DFT results

According to HSE03, Cl at the Te position (Cl_Te) (site 4 of 4) in trigonal ordered In₀.₂₅Ga₀.₇₅Te [P3m1, trigonal] (under +2% of biaxial strain in the (0001) plane, 25% Cl) (remark: doubtful) has a M_tot per cell of 0.250 μB and a maximum site-projected spin moment of 0.059 μB. According to r²SCAN, PtSn4 [Ccce] has a mean density of states in a window of roughly ±0.2 eV centred on EF of 0.302 states/eV per atom.